r²SCAN+rVV10 predicts that the etch step Cl2(g) → Cl (on 1 O) + Cl (on 1 Sn) (Cl2 breaking its Cl-Cl bond) on clean rutile SnO2(110) surface (1.29 nm² cell) (remark: sensitive to the slab's thickness) has a calculated pre-reaction bandgap of the thin slab with surface states of 1.41 eV, a calculated band gap of the thin slab at the transition state, including surface states of 1.46 eV and a calculated thin-slab energy gap with the products still on the surface, taking surface states into account of 1.33 eV.